First-principles data

When TaNbCo2Si2 [P-4m2] (biaxially strained by -1.5% in the (001) plane) is calculated with DFT (PBEsol) (remark: doubtful), the mean electronic relative permittivity is 20.97 and the long-wavelength refractive index (mean over directions) is 4.579. We ran r2SCAN meta-GGA on Cs2TaOBrF4 [I4mm] and found that its mean electronic relative permittivity is 2.292, its long-wavelength refractive index (mean over directions) is 1.514 and its birefringence (extraordinary less ordinary index) is 0.024.